* Sn (P6$_3$/mmc): PBE frequency of the lowest Γ-point optical mode (negative values denote imaginary frequencies) 26.80 1/cm
* HfNb$_3$S$_4$O$_4$ (Cmmm): MACE-MPA-0 (machine-learned potential) frequency of the lowest Γ-point optical mode (negative values denote imaginary frequencies) -148.3 1/cm
* CdHgSe$_2$ (P$\bar{4}$m2), ε$_{biax}$ = +1% in the (001) plane: Stillinger-Weber (force field) frequency of the lowest Γ-point optical mode (negative values denote imaginary frequencies) 82.07 1/cm
* MgSn$_3$O$_4$ (P4mm): MACE-MPA-0+D3(BJ) (machine-learned potential) frequency of the lowest Γ-point optical mode (negative values denote imaginary frequencies) 32.97 1/cm